CH3CH2I(ads) → CH2CH2I(ads) + H(ads) on Rh(111) at an I precoverage of 5.0 nm⁻², surface cell area 1.01 nm² | harmonic transition-state theory on RPBE//rev-vdW-DF2 (remark: an adsorbed state may be short-lived) | log10 of the reverse rate coefficient in s⁻¹ per surface site at 300 °C, for unit coverages of the reacting species: 9.3